MgN2Zr (space group I41/amd), (110) slab, 7.9 Å slab by DFT-HSE06 => calculated minimum direct energy gap 1.716 eV
ordered Ga0.75Al0.25P0.25Sb0.75 (space group P3m1), (11-20) slab, 8.4 Å slab by DFT-HSE06 => calculated minimum direct energy gap 1.815 eV
At3CsK2 (space group P-3m1), (10-10) slab, 9.0 Å slab by DFT-HSE06 => calculated minimum direct energy gap 3.112 eV
CuLaMgP2 (space group P3m1), (11-20) slab, 8.2 Å slab by DFT-HSE06 => calculated minimum direct energy gap 1.738 eV